Computed values

| crystal | case | method | remark | longest I-Si bond length within the adsorbate [Å] | longest Si-H bond length within the adsorbate [Å] |
|---|---|---|---|---|---|
| SiH₂I₂* on Si-terminated tetragonal MoSi₂(112) with I* preadsorbed at 5.6 nm⁻² | 1.24 nm² cell | rev-vdW-DF2 | the surface itself rearranges; the search may have missed a lower arrangement of the layer | 2.47 | 1.49 |